DFT results

PBEsol predicts that Cu6SnWS8 (F-43m) has an average electron effective mass of 0.14 m0.
HSE06 gives rhombohedral AuScO₂ (No. 166) (in the unit cell of AgScO₂) an average electron effective mass of 0.59 m0.